Calculated properties

With PBEsol, we obtain for the (110) face of Ru4IrNiAl4 (P4mm, no. 99) (d_slab = 8.3 Å) a surface energy of 2.44 J/m².
Calculations on a substitutional lead impurity at the gallium site (Pb_{Ga}) in Al3GaSb3As (R3m, no. 160) (substitution level 1/4) with PBEsol yield a substitution energy of 1.13 eV.